Relaxed structures from a DFT study of these cases:
- Ti on Si's site with added H near the interface of Si4O5N2 on Si(001)
- Ti on Si's site near the interface of Si4O5N2 on Si(001)

They can include metastable forms and reference structures, such as a clean host or a free molecule. Learned potentials proposed many of the starting structures, and made any amorphous part.

A periodic cell (H6N22O54Si153Ti, charge +2), relaxed in r2SCAN:
236
Lattice="11.5491 0 0 0 11.5491 0 -0.5436 -0.5228 28.8671" pbc="T T T"
O 10.909 7.291 0.164
O 3.309 11.334 0.33
O 0.397 11.356 0.303
Si 10.303 11.422 0.491
Si 9.296 3.849 0.565
O 5.154 6.025 0.596
Si 4.951 11.255 0.62
Si 2.197 3.561 0.659
Si 4.575 7.536 0.65
Si 5.198 3.282 0.824
Si 9.463 7.45 0.995
Si 2.272 7.589 1.004
Si 1.848 11.355 1.117
Si 9.559 1.793 1.806
O 5.54 8.07 1.854
Si 5.47 5.235 2.037
Si 1.79 5.532 2.021
Si 9.549 9.582 1.95
Si 5.487 1.458 2.139
Si 1.835 1.83 2.236
Si 9.376 5.521 2.226
Si 5.53 9.665 2.286
Si 1.817 9.422 2.371
Si 7.585 1.722 3.258
Si 11.347 1.861 3.407
Si 7.389 5.605 3.414
Si 11.399 5.561 3.422
Si 7.616 9.655 3.381
Si 3.645 5.562 3.502
Si 11.334 9.457 3.502
Si 3.695 1.725 3.628
Si 3.682 9.57 3.736
Si 7.49 3.651 4.73
Si 7.49 7.614 4.694
Si 7.575 -0.065 4.811
Si 11.348 7.503 4.803
Si 11.354 11.449 4.775
Si 3.69 3.688 4.911
Si 11.37 3.706 4.857
Si 3.691 7.516 4.867
Si 3.632 11.45 5.05
Si 9.399 7.534 6.125
Si 1.655 -0.11 6.246
Si 9.469 -0.105 6.186
Si 1.736 3.684 6.233
Si 5.637 3.673 6.207
Si 9.406 3.701 6.162
Si 1.727 7.536 6.175
Si 5.635 7.557 6.174
Si 5.652 11.427 6.213
Si 5.64 5.628 7.537
Si 9.399 5.638 7.534
Si 1.7 9.477 7.521
Si 5.609 9.482 7.539
Si 9.425 9.479 7.5
Si 1.712 1.781 7.61
Si 5.614 1.768 7.582
Si 9.43 1.787 7.57
Si 1.737 5.635 7.569
Si 3.672 1.759 8.912
Si 7.512 1.753 8.947
Si 11.348 1.796 8.949
Si 3.694 5.633 8.902
Si 7.516 5.632 8.944
Si 11.342 5.624 8.909
Si 3.639 9.498 8.854
Si 7.524 9.488 8.908
Si 11.348 9.487 8.885
Si 3.667 7.603 10.234
Si 11.334 7.593 10.247
Si 3.663 -0.169 10.265
Si 7.482 -0.171 10.325
Si 11.325 -0.163 10.286
Si -0.195 3.707 10.293
Si 3.674 3.684 10.25
Si 7.505 3.685 10.265
Si 7.497 7.585 10.278
Si 1.756 -0.116 11.642
Si 9.414 3.647 11.61
Si 1.76 3.661 11.62
Si 5.586 3.686 11.616
Si 1.745 7.513 11.611
Si 9.434 7.59 11.62
Si 5.562 7.681 11.637
Si 5.534 -0.177 11.701
Si 9.422 -0.142 11.678
Si 9.454 5.61 12.848
Si 5.509 5.698 12.837
Si 1.526 9.469 12.852
Si 5.551 1.77 13.008
Si 1.722 5.575 12.968
Si 9.424 9.488 13.04
Si 1.732 1.775 13.059
Si 9.433 1.771 13.051
Si 5.448 9.528 13.191
Si 7.478 5.78 14.038
Si -0.243 5.41 14.252
Si 3.674 5.629 14.298
Si -0.195 1.702 14.432
Si 7.471 1.742 14.366
Si 3.67 1.796 14.419
Si -0.18 9.416 14.44
Si 7.557 9.683 14.532
Si 7.33 3.868 15.296
Si -0.157 7.336 15.515
Si 7.523 7.559 15.603
Si 3.767 -0.133 15.743
Ti 5.183 9.235 15.748
Si -0.161 -0.223 15.818
Si -0.285 3.588 15.846
Si 3.577 3.784 15.753
Si 3.594 7.395 15.889
Si 7.63 0.044 16.083
Si 9.06 3.857 16.771
Si 5.603 4.412 16.797
Si 9.485 7.078 16.81
Si 1.801 0.141 17.017
H 1.773 1.642 17.002
Si 1.586 6.811 16.989
Si 5.774 6.768 17
Si 1.672 4.319 17.096
Si 5.53 0.129 17.271
N 9.295 5.427 17.423
Si 9.715 -0.039 17.503
O 8.304 2.77 17.812
O 5.266 10.089 17.961
O 1.309 7.828 18.241
O 6.032 3.959 18.345
N 9.803 7.621 18.424
O 10.259 1.123 18.545
N 5.685 1.357 18.5
O 6.326 6.944 18.524
O 9.514 10.217 18.454
O 1.999 3.665 18.563
Si 6.917 2.629 18.666
Si 9.725 5.991 18.969
Si 1.863 -0.071 19.365
O 3.414 8.648 19.448
Si 9.43 8.927 19.435
Si 4.422 9.918 19.427
O 11.162 5.43 19.462
N 3.593 -0.117 19.567
Si 1.808 8.358 19.687
Si 4.556 1.302 19.848
Si 7.176 7.053 19.918
N 1.066 1.459 19.957
N 7.839 8.659 20
Si 10.885 1.309 20.059
Si 1.94 3.012 20.058
N 8.508 5.907 20.136
N 1.218 9.977 20.067
O 7.4 2.361 20.17
N 3.498 2.498 20.604
O 5.461 9.703 20.628
O 1.391 7.081 20.678
O 7.578 -0.29 20.787
Si 0.464 5.686 20.836
O 10.415 9.005 20.767
O 10.616 -0.032 20.906
O 10.164 2.489 20.906
H 6.156 6.849 20.943
O 1.338 4.273 20.98
Si 7.038 9.751 21.03
Si -0.072 10.184 21.203
Si 7.066 1.184 21.272
N 5.383 1.128 21.388
Si 9.029 5.642 21.757
N 10.765 5.869 22.035
H 2.927 0.487 22.103
Si 3.892 1.591 22.119
O 8.635 4.149 22.231
Si 9.275 2.671 22.284
O 8.03 1.634 22.483
O 8.098 6.713 22.537
O 7.266 9.271 22.567
O 0.568 10.375 22.681
Si 7.214 7.822 23.312
O 5.631 7.424 23.363
O 10.211 2.462 23.569
O 3.944 2.051 23.674
Si 10.971 6.169 23.731
H 1.193 4.66 23.787
O 10.815 7.753 24.075
Si 1.021 10.894 24.184
H 7.07 4.381 24.336
N 0.867 5.46 24.316
O 3.225 8.1 24.34
O 2.529 -0.069 24.386
O 9.637 5.546 24.437
O 0.067 0.562 24.631
Si 4.702 7.514 24.691
Si 3.584 1.04 24.946
N 7.835 7.762 24.906
Si 10.503 1.677 24.952
N 0.882 9.492 25.142
N 7.104 4.963 25.162
Si 8.38 6.094 25.311
O 4.925 0.28 25.434
O 4.593 6.031 25.376
Si 10.909 8.763 25.351
O 9.792 9.924 25.425
O 9.216 0.934 25.595
Si 2.2 8.507 25.553
N 5.381 8.624 25.82
O 11.015 2.794 25.986
Si 1.352 5.553 25.974
Si 7.062 8.841 26.03
N 7.278 10.562 26.02
O 3.026 1.949 26.159
Si 5.728 5.149 26.165
O 1.81 7.082 26.22
Si 8.905 11.027 26.235
O 2.476 4.472 26.405
Si 5.945 -0.073 26.663
O 10.88 7.923 26.726
O 2.963 9.381 26.668
N 5.097 3.675 26.796
N 8.869 6.162 26.935
Si 3.403 3.292 27.023
N 0.006 5.263 27.017
Si 4.462 9.106 27.174
O 6.505 1.304 27.313
Si -0.392 3.624 27.357
O 6.289 6.04 27.414
Si 10.457 6.516 27.425
O 7.459 8.388 27.546
O 9.231 11.024 27.829
Si 6.082 2.759 27.926
Si 7.623 6.801 27.938
N 5.108 10.544 27.886
O 0.718 2.835 28.214
O 4.391 7.898 28.231
O 9.886 3.603 28.323
O 7.426 3.465 28.486
H 1.201 7.317 28.52
N 3.191 2.993 28.741

A periodic cell (H6N22O54Si153Ti, charge +2), relaxed in r2SCAN:
236
Lattice="11.5491 0 0 0 11.5491 0 -0.5436 -0.5228 28.8671" pbc="T T T"
O 10.913 7.294 0.174
O 0.395 11.346 0.299
O 3.305 11.322 0.323
Si 10.301 11.417 0.488
Si 2.197 3.553 0.644
Si 9.297 3.846 0.568
O 5.151 6.022 0.589
Si 4.572 7.532 0.647
Si 4.947 11.249 0.615
Si 5.201 3.28 0.819
Si 9.464 7.445 1.003
Si 2.27 7.586 1.001
Si 1.846 11.348 1.112
Si 9.558 1.787 1.8
O 5.54 8.064 1.851
Si 9.547 9.58 1.95
Si 5.47 5.232 2.029
Si 1.788 5.524 2.008
Si 5.484 1.452 2.128
Si 1.835 1.824 2.223
Si 9.372 5.515 2.23
Si 5.529 9.66 2.278
Si 1.815 9.417 2.368
Si 7.58 1.717 3.247
Si 11.349 1.857 3.396
Si 7.381 5.605 3.411
Si 11.402 5.558 3.416
Si 7.612 9.651 3.376
Si 3.642 5.558 3.493
Si 11.333 9.453 3.499
Si 3.694 1.722 3.617
Si 3.683 9.565 3.73
Si 7.486 3.643 4.716
Si 7.49 7.612 4.692
Si 7.575 -0.067 4.802
Si 11.375 3.699 4.844
Si 11.35 7.497 4.799
Si 11.358 11.446 4.765
Si 3.691 3.683 4.899
Si 3.692 7.511 4.859
Si 3.634 11.448 5.039
Si 9.404 3.701 6.135
Si 9.399 7.525 6.118
Si 9.47 -0.108 6.172
Si 1.741 3.68 6.222
Si 5.634 3.671 6.2
Si 1.73 7.531 6.172
Si 5.632 7.554 6.17
Si 1.658 11.434 6.237
Si 5.651 11.425 6.205
Si 9.444 1.795 7.541
Si 5.643 5.624 7.534
Si 9.407 5.618 7.519
Si 1.703 9.476 7.517
Si 5.609 9.483 7.533
Si 9.437 9.477 7.483
Si 1.714 1.776 7.598
Si 5.616 1.763 7.578
Si 1.735 5.625 7.561
Si 3.67 1.769 8.91
Si 7.529 1.776 8.92
Si 11.349 1.797 8.933
Si 3.691 5.638 8.891
Si 7.525 5.625 8.931
Si 11.34 5.621 8.899
Si 3.641 9.486 8.857
Si 7.532 9.471 8.884
Si 11.348 9.467 8.877
Si 3.677 3.691 10.244
Si 3.651 7.59 10.238
Si 11.347 7.57 10.24
Si 3.65 -0.166 10.262
Si 7.573 -0.161 10.266
Si 11.304 -0.159 10.254
Si -0.188 3.696 10.287
Si 7.52 3.683 10.27
Si 7.53 7.573 10.263
Si 1.685 -0.167 11.622
Si 5.619 -0.154 11.607
Si 9.43 3.649 11.617
Si 1.77 3.667 11.618
Si 5.584 3.698 11.611
Si 1.717 7.556 11.601
Si 9.453 7.61 11.619
Si 5.58 7.684 11.581
Si 9.444 -0.157 11.707
Si 9.48 5.622 12.837
Si 5.556 5.718 12.827
Si 1.719 5.602 12.946
Si 5.571 1.774 13.02
Si 1.729 1.767 13.059
Si 9.438 1.774 13.059
Si 1.795 9.398 13.071
Si 5.598 9.491 13.134
Si 9.44 9.482 13.083
Ti 3.653 11.044 13.352
Si 7.518 5.793 14.04
Si 3.686 5.689 14.241
Si -0.226 5.437 14.26
Si 7.476 1.723 14.407
Si -0.153 9.434 14.395
Si -0.197 1.686 14.458
Si 3.673 1.865 14.494
Si 7.544 9.661 14.516
Si 7.329 3.88 15.277
Si -0.143 7.373 15.52
Si 7.55 7.574 15.573
Si -0.177 -0.249 15.835
Si 3.748 -0.174 15.842
Si 11.248 3.604 15.83
Si 3.577 3.878 15.766
Si 7.622 -0.009 16.086
Si 3.735 7.134 16.092
Si 9.045 3.868 16.773
Si 5.617 4.439 16.809
Si 9.486 7.093 16.805
Si 1.755 0.181 17.045
H 1.71 1.68 17.027
Si 5.873 6.815 16.998
Si 1.591 6.871 17.006
Si 1.644 4.34 17.1
Si 5.583 -0.036 17.339
N 9.293 5.434 17.426
Si 9.687 -0.04 17.502
O 8.286 2.768 17.789
O 5.358 10.106 18.214
O 6.02 3.943 18.339
O 1.322 7.869 18.266
N 9.77 7.638 18.431
O 10.246 1.128 18.535
N 5.652 1.341 18.454
O 6.344 6.944 18.539
O 9.467 10.232 18.473
Si 6.894 2.593 18.636
O 1.979 3.685 18.558
Si 9.712 6.008 18.975
Si 1.848 -0.053 19.397
O 11.156 5.457 19.461
O 3.408 8.663 19.549
Si 9.389 8.941 19.451
N 3.564 -0.108 19.626
Si 4.427 9.933 19.568
Si 1.802 8.383 19.73
Si 4.541 1.314 19.826
Si 7.167 7.054 19.949
N 1.044 1.483 19.966
N 7.804 8.664 20.041
Si 10.863 1.326 20.052
O 7.398 2.329 20.134
Si 1.925 3.028 20.059
N 8.503 5.911 20.148
N 1.189 9.998 20.085
N 3.488 2.522 20.586
O 1.369 7.099 20.7
O 7.552 -0.3 20.808
Si 0.452 5.7 20.843
O 10.382 9.024 20.777
O 5.412 9.692 20.821
O 10.589 -0.009 20.908
O 10.142 2.51 20.895
O 1.329 4.291 20.977
H 6.138 6.821 20.959
Si 7.016 9.748 21.097
Si -0.107 10.204 21.213
Si 7.051 1.184 21.263
N 5.37 1.154 21.369
Si 9.025 5.641 21.767
N 10.758 5.866 22.044
H 2.9 0.529 22.101
Si 3.883 1.615 22.106
O 8.623 4.152 22.245
Si 9.263 2.673 22.281
O 8.011 1.645 22.473
O 8.102 6.714 22.55
O 7.319 9.281 22.625
O 0.531 10.398 22.692
Si 7.233 7.822 23.339
O 5.647 7.432 23.371
O 10.206 2.444 23.558
O 3.952 2.058 23.667
Si 10.971 6.164 23.739
H 1.198 4.66 23.789
O 10.816 7.747 24.082
Si 1.014 10.904 24.191
H 7.081 4.371 24.347
N 0.868 5.457 24.32
O 3.231 8.099 24.337
O 2.526 -0.064 24.375
O 9.641 5.538 24.452
O 0.073 0.573 24.664
Si 4.708 7.514 24.691
Si 3.586 1.042 24.934
N 7.844 7.749 24.933
Si 10.492 1.68 24.954
N 0.883 9.492 25.138
N 7.111 4.953 25.172
Si 8.386 6.083 25.329
O 4.924 0.277 25.428
O 4.6 6.029 25.373
Si 10.911 8.763 25.354
O 9.794 9.924 25.425
Si 2.203 8.509 25.547
O 9.205 0.932 25.59
N 5.384 8.619 25.825
O 10.981 2.813 25.982
Si 1.356 5.555 25.976
Si 7.064 8.834 26.045
N 7.277 10.555 26.024
O 3.028 1.95 26.148
Si 5.732 5.147 26.166
O 1.81 7.085 26.217
Si 8.903 11.024 26.233
O 2.481 4.475 26.404
Si 5.942 -0.077 26.657
O 10.877 7.926 26.732
O 2.965 9.384 26.661
N 5.1 3.672 26.794
Si 3.406 3.29 27.017
N 0.012 5.267 27.024
N 8.874 6.153 26.952
Si 4.46 9.104 27.173
O 6.503 1.3 27.308
Si -0.394 3.629 27.357
O 6.291 6.037 27.418
Si 10.462 6.519 27.435
O 7.458 8.383 27.563
O 9.23 11.023 27.827
Si 6.087 2.756 27.921
Si 7.624 6.795 27.949
N 5.106 10.542 27.883
O 0.727 2.827 28.192
O 4.385 7.896 28.229
O 9.904 3.612 28.349
O 7.436 3.456 28.474
H 1.203 7.316 28.518
N 3.194 2.987 28.734

A periodic cell (H6N22O54Si153Ti, charge +1, net moment 1 μB), relaxed in r2SCAN:
236
Lattice="11.5491 0 0 0 11.5491 0 -0.5436 -0.5228 28.8671" pbc="T T T"
O 10.909 7.295 0.17
O 0.387 11.349 0.309
O 3.297 11.327 0.334
Si 10.291 11.421 0.49
Si 2.19 3.555 0.647
Si 9.29 3.846 0.562
O 5.138 6.022 0.591
Si 4.566 7.536 0.646
Si 4.942 11.257 0.616
Si 5.191 3.279 0.819
Si 9.461 7.448 0.999
Si 2.264 7.589 1.003
Si 1.838 11.352 1.118
Si 9.549 1.79 1.808
O 5.545 8.073 1.837
Si 5.463 5.236 2.032
Si 1.783 5.528 2.019
Si 9.536 9.581 1.957
Si 5.479 1.457 2.137
Si 1.825 1.83 2.237
Si 9.368 5.518 2.226
Si 5.523 9.661 2.289
Si 1.806 9.415 2.379
Si 7.574 1.718 3.256
Si 11.339 1.859 3.404
Si 7.378 5.605 3.407
Si 11.393 5.558 3.417
Si 7.604 9.656 3.388
Si 3.636 5.553 3.497
Si 11.322 9.462 3.506
Si 3.688 1.72 3.624
Si 3.672 9.564 3.738
Si 7.476 3.65 4.719
Si 7.483 7.611 4.696
Si 7.569 -0.064 4.816
Si 11.365 3.705 4.849
Si 11.344 7.5 4.803
Si 11.349 11.449 4.783
Si 3.683 3.684 4.911
Si 3.686 7.506 4.87
Si 3.629 11.443 5.053
Si 9.394 3.701 6.132
Si 9.391 7.536 6.121
Si 9.46 -0.1 6.188
Si 1.73 3.681 6.226
Si 5.63 3.671 6.204
Si 1.72 7.534 6.177
Si 5.628 7.556 6.177
Si 5.646 11.429 6.22
Si 1.651 -0.111 6.252
Si 9.434 1.811 7.549
Si 5.629 5.623 7.54
Si 9.398 5.621 7.508
Si 1.696 9.473 7.529
Si 5.602 9.482 7.545
Si 9.427 9.481 7.495
Si 1.707 1.786 7.609
Si 5.608 1.773 7.588
Si 1.727 5.625 7.566
Si 3.663 1.762 8.915
Si 7.525 1.776 8.928
Si 11.335 1.797 8.938
Si 3.682 5.632 8.903
Si 7.524 5.626 8.925
Si 11.322 5.619 8.893
Si 3.635 9.497 8.863
Si 7.524 9.493 8.899
Si 11.335 9.487 8.888
Si 3.64 7.591 10.237
Si 11.33 7.567 10.227
Si 3.642 -0.161 10.269
Si 7.518 -0.142 10.293
Si 11.338 -0.143 10.274
Si -0.189 3.704 10.287
Si 3.669 3.685 10.259
Si 7.505 3.694 10.271
Si 7.521 7.573 10.252
Si 1.72 -0.139 11.638
Si 5.563 -0.128 11.63
Si 9.424 3.645 11.614
Si 1.757 3.67 11.639
Si 5.582 3.707 11.633
Si 1.694 7.533 11.594
Si 9.439 7.6 11.622
Si 5.577 7.655 11.58
Si 9.438 -0.161 11.674
Si 9.461 5.611 12.845
Si 5.514 5.718 12.861
Si 1.682 9.459 12.942
Si 5.556 1.776 13.011
Si 9.435 1.753 13.044
Si 1.735 5.604 12.964
Si 5.662 9.541 13.029
Si 1.732 1.759 13.052
Si 9.419 9.487 13.076
Si 7.499 5.769 14.059
Si -0.231 5.427 14.257
Si 3.667 5.746 14.333
Si -0.196 1.689 14.439
Si 7.478 1.717 14.379
Si 3.664 1.862 14.431
Si -0.177 9.4 14.39
Ti 3.64 9.43 14.549
Si 7.535 9.621 14.53
Si 7.328 3.842 15.295
Si -0.129 7.349 15.536
Si 7.511 7.541 15.607
Si 3.591 3.853 15.744
Si -0.174 -0.26 15.807
Si -0.277 3.59 15.836
Si 3.77 0.017 15.881
Si 7.621 -0.012 16.066
Si 3.722 7.426 16.063
Si 9.061 3.849 16.772
Si 5.631 4.412 16.815
Si 9.479 7.077 16.787
Si 1.74 0.202 17.046
H 1.598 1.695 17.045
Si 5.8 6.748 16.998
Si 1.636 6.83 16.994
Si 1.672 4.343 17.093
Si 5.597 -0.013 17.357
N 9.29 5.42 17.424
Si 9.692 -0.049 17.483
O 8.311 2.759 17.816
O 5.368 10.123 18.223
O 1.321 7.824 18.268
O 6.039 3.938 18.366
N 9.763 7.628 18.422
O 10.258 1.109 18.532
N 5.682 1.339 18.495
O 6.302 6.939 18.544
O 9.468 10.228 18.466
O 1.987 3.676 18.564
Si 6.916 2.6 18.658
Si 9.705 6.002 18.963
Si 1.85 -0.057 19.388
Si 9.384 8.931 19.433
O 11.142 5.446 19.469
O 3.407 8.664 19.547
N 3.565 -0.107 19.639
Si 4.427 9.934 19.562
Si 1.801 8.368 19.71
Si 4.549 1.312 19.837
Si 7.149 7.05 19.923
Si 10.868 1.315 20.046
N 1.048 1.477 19.978
N 7.8 8.659 20.031
Si 1.927 3.026 20.056
N 8.495 5.912 20.143
N 1.188 9.988 20.074
O 7.413 2.335 20.165
N 3.489 2.52 20.6
O 1.365 7.096 20.71
O 7.551 -0.305 20.82
Si 0.45 5.697 20.835
O 10.375 9.016 20.769
O 5.408 9.688 20.823
O 10.592 -0.015 20.913
O 10.146 2.497 20.896
O 1.328 4.289 20.985
H 6.152 6.827 20.97
Si 7.012 9.739 21.084
Si -0.108 10.191 21.194
Si 7.052 1.18 21.274
N 5.371 1.154 21.391
Si 9.019 5.633 21.751
N 10.752 5.859 22.044
H 2.901 0.523 22.116
Si 3.879 1.614 22.108
O 8.626 4.145 22.244
Si 9.262 2.664 22.273
O 8.017 1.633 22.489
O 8.104 6.688 22.574
O 7.316 9.267 22.618
O 0.529 10.377 22.685
Si 7.23 7.811 23.328
O 5.642 7.421 23.375
O 10.204 2.448 23.558
O 3.937 2.059 23.676
Si 10.961 6.158 23.73
H 1.25 4.717 23.753
O 10.799 7.743 24.079
Si 1.006 10.891 24.175
H 7.071 4.379 24.341
N 0.863 5.46 24.32
O 3.224 8.092 24.342
O 2.516 -0.073 24.383
O 9.649 5.53 24.474
O 0.062 0.558 24.653
Si 4.704 7.512 24.689
Si 3.575 1.038 24.932
Si 10.491 1.675 24.943
N 7.835 7.747 24.931
N 0.875 9.485 25.136
N 7.106 4.95 25.175
Si 8.383 6.083 25.325
Si 10.902 8.757 25.347
O 4.913 0.274 25.43
O 4.593 6.029 25.38
O 9.786 9.919 25.429
Si 2.194 8.504 25.548
O 9.204 0.932 25.594
N 5.376 8.621 25.824
O 10.993 2.796 25.982
Si 1.348 5.553 25.972
Si 7.058 8.833 26.039
N 7.271 10.555 26.026
O 3.022 1.941 26.157
Si 5.727 5.146 26.167
O 1.809 7.08 26.227
Si 8.898 11.024 26.231
O 2.472 4.47 26.406
Si 5.934 -0.078 26.655
O 10.872 7.921 26.729
O 2.955 9.384 26.661
N 5.091 3.672 26.795
Si 3.398 3.286 27.014
N 0.004 5.262 27.02
N 8.864 6.153 26.953
Si 4.451 9.105 27.169
O 6.495 1.298 27.309
Si -0.401 3.623 27.349
O 6.284 6.033 27.423
Si 10.453 6.516 27.429
O 7.447 8.384 27.561
O 9.226 11.024 27.828
Si 6.076 2.754 27.92
Si 7.617 6.797 27.948
N 5.097 10.542 27.885
O 0.714 2.829 28.201
O 4.373 7.896 28.224
O 9.888 3.6 28.331
O 7.423 3.455 28.479
H 1.196 7.32 28.521
N 3.185 2.986 28.736

A periodic cell (H6N22O54Si153Ti, charge -2, net moment 2 μB), relaxed in r2SCAN:
236
Lattice="11.5491 0 0 0 11.5491 0 -0.5436 -0.5228 28.8671" pbc="T T T"
O 10.91 7.295 0.162
O 0.402 11.341 0.266
O 3.301 11.316 0.294
Si 10.308 11.417 0.493
Si 9.296 3.837 0.564
O 5.145 6.021 0.576
Si 4.567 7.532 0.639
Si 4.941 11.251 0.62
Si 2.198 3.56 0.655
Si 5.198 3.281 0.828
Si 9.466 7.451 1.01
Si 2.272 7.589 1.007
Si 1.846 11.348 1.101
Si 9.558 1.782 1.796
O 5.559 8.077 1.808
Si 5.47 5.236 2.028
Si 1.788 5.526 2.01
Si 9.549 9.586 1.956
Si 5.481 1.449 2.122
Si 1.835 1.822 2.214
Si 9.373 5.511 2.219
Si 5.533 9.663 2.276
Si 1.817 9.425 2.369
Si 7.577 1.717 3.239
Si 11.352 1.851 3.391
Si 7.382 5.608 3.402
Si 11.4 5.562 3.411
Si 7.612 9.652 3.381
Si 3.645 5.559 3.492
Si 11.337 9.456 3.506
Si 3.691 1.721 3.616
Si 3.688 9.563 3.73
Si 7.475 3.645 4.707
Si 7.492 7.609 4.698
Si 7.576 -0.062 4.806
Si 11.375 3.699 4.831
Si 11.348 7.497 4.805
Si 11.359 11.448 4.777
Si 3.688 3.683 4.9
Si 3.69 7.51 4.868
Si 3.638 11.446 5.043
Si 9.401 3.697 6.111
Si 9.399 7.531 6.127
Si 9.469 -0.104 6.181
Si 1.735 3.681 6.221
Si 5.633 3.675 6.202
Si 1.726 7.533 6.182
Si 5.634 7.555 6.179
Si 1.663 11.433 6.249
Si 5.653 11.429 6.217
Si 9.443 1.814 7.534
Si 5.634 5.622 7.541
Si 9.405 5.606 7.495
Si 1.701 9.472 7.531
Si 5.608 9.483 7.544
Si 9.432 9.48 7.493
Si 1.715 1.786 7.604
Si 5.616 1.775 7.585
Si 1.733 5.622 7.565
Si 3.671 1.76 8.918
Si 7.54 1.783 8.918
Si 11.339 1.796 8.931
Si 3.685 5.636 8.909
Si 7.535 5.621 8.917
Si 11.323 5.609 8.884
Si 3.641 9.496 8.869
Si 7.532 9.493 8.9
Si 11.34 9.483 8.889
Si 7.528 7.563 10.247
Si 11.33 7.555 10.22
Si 3.651 -0.162 10.277
Si 7.526 -0.133 10.286
Si 11.346 -0.14 10.274
Si -0.181 3.7 10.29
Si 3.675 3.685 10.265
Si 7.508 3.694 10.275
Si 3.644 7.593 10.251
Si 1.722 -0.156 11.638
Si 5.583 -0.133 11.624
Si 9.428 3.646 11.616
Si 1.764 3.669 11.649
Si 5.585 3.714 11.645
Si 1.684 7.543 11.589
Si 9.444 7.601 11.62
Si 5.595 7.669 11.574
Si 9.444 -0.168 11.673
Si 9.464 5.614 12.851
Si 5.512 5.734 12.866
Si 1.721 9.45 12.944
Si 9.438 1.748 13.043
Si 5.553 1.77 13.01
Si 1.746 5.613 12.966
Si 5.661 9.545 13.023
Si 1.743 1.748 13.054
Si 9.434 9.483 13.09
Si 7.498 5.771 14.061
Si -0.223 5.431 14.257
Si -0.191 1.685 14.434
Si 7.477 1.717 14.372
Si 3.668 1.867 14.446
Si 3.668 5.79 14.352
Si -0.148 9.397 14.371
Ti 3.669 9.431 14.538
Si 7.536 9.618 14.506
Si 7.329 3.839 15.297
Si -0.115 7.354 15.54
Si 7.498 7.546 15.609
Si 3.589 3.871 15.73
Si -0.166 -0.269 15.804
Si -0.272 3.584 15.834
Si 3.755 0.021 15.883
Si 7.613 -0.017 16.055
Si 3.714 7.465 16.092
Si 9.068 3.85 16.761
Si 5.629 4.413 16.809
Si 9.478 7.083 16.766
Si 1.739 0.241 17.039
Si 5.778 6.743 16.992
Si 1.652 6.817 16.996
H 1.521 1.722 17.103
Si 1.668 4.349 17.085
Si 5.575 0.008 17.335
N 9.295 5.423 17.421
Si 9.688 -0.047 17.461
O 8.321 2.774 17.836
O 5.376 10.145 18.237
O 1.308 7.804 18.289
O 6.037 3.944 18.376
N 9.762 7.633 18.418
O 10.255 1.106 18.537
N 5.695 1.343 18.515
O 6.304 6.933 18.547
O 9.471 10.241 18.475
O 1.987 3.684 18.572
Si 6.919 2.611 18.658
Si 9.71 6.008 18.947
Si 1.847 -0.046 19.366
Si 9.386 8.937 19.421
O 11.142 5.453 19.478
O 3.407 8.673 19.562
Si 4.427 9.945 19.556
N 3.561 -0.099 19.657
Si 1.8 8.373 19.706
Si 4.553 1.317 19.832
Si 7.155 7.052 19.908
Si 10.869 1.318 20.038
N 1.046 1.486 19.996
N 7.803 8.662 20.031
Si 1.926 3.031 20.052
N 8.504 5.917 20.141
N 1.187 9.994 20.071
O 7.413 2.351 20.177
N 3.488 2.526 20.607
O 1.37 7.106 20.732
O 7.551 -0.3 20.832
Si 0.456 5.705 20.832
O 10.372 9.023 20.77
O 5.405 9.692 20.827
O 10.594 -0.005 20.926
O 10.144 2.499 20.897
O 1.333 4.298 20.996
H 6.174 6.832 20.973
Si 7.01 9.741 21.075
Si -0.107 10.196 21.183
Si 7.048 1.188 21.27
N 5.37 1.158 21.399
Si 9.025 5.636 21.74
N 10.755 5.86 22.045
H 2.897 0.526 22.121
Si 3.874 1.617 22.101
O 8.631 4.151 22.249
Si 9.259 2.665 22.267
O 8.012 1.638 22.493
O 8.113 6.683 22.58
O 7.314 9.266 22.613
O 0.529 10.376 22.682
Si 7.234 7.81 23.32
O 5.646 7.415 23.37
O 10.199 2.446 23.557
O 3.931 2.064 23.673
H 1.282 4.752 23.729
Si 10.963 6.158 23.726
O 10.799 7.745 24.072
Si 1.008 10.891 24.167
H 7.079 4.386 24.332
N 0.866 5.464 24.316
O 3.228 8.084 24.333
O 2.516 -0.071 24.383
O 9.656 5.532 24.479
O 0.063 0.557 24.648
Si 4.71 7.509 24.687
Si 3.577 1.042 24.929
Si 10.492 1.675 24.941
N 7.837 7.749 24.924
N 0.879 9.482 25.127
N 7.112 4.953 25.168
Si 8.386 6.087 25.323
Si 10.905 8.756 25.342
O 4.916 0.273 25.42
O 4.601 6.025 25.373
O 9.791 9.921 25.421
Si 2.199 8.502 25.54
O 9.208 0.928 25.59
N 5.378 8.622 25.814
O 10.998 2.795 25.977
Si 1.352 5.551 25.97
Si 7.059 8.833 26.033
N 7.273 10.555 26.015
O 3.026 1.945 26.151
Si 5.735 5.142 26.168
O 1.815 7.079 26.219
Si 8.9 11.021 26.235
O 2.481 4.47 26.39
O 2.963 9.389 26.64
Si 5.933 -0.081 26.653
O 10.878 7.918 26.719
N 5.098 3.67 26.788
N 8.868 6.16 26.947
Si 3.404 3.288 27.021
N 0.005 5.262 27.008
Si 4.454 9.103 27.168
O 6.494 1.299 27.293
Si -0.392 3.621 27.351
O 6.295 6.038 27.412
Si 10.457 6.515 27.429
O 7.45 8.385 27.551
O 9.228 11.013 27.823
Si 6.079 2.751 27.929
N 5.102 10.536 27.874
Si 7.625 6.8 27.955
O 0.736 2.838 28.186
O 4.364 7.877 28.196
O 9.893 3.598 28.319
O 7.44 3.449 28.451
H 1.209 7.32 28.52
N 3.194 2.991 28.728
